Simulation summary

When LaMg3Al2 [Immm] is calculated with r2SCAN, the E_form is -0.18 eV/atom.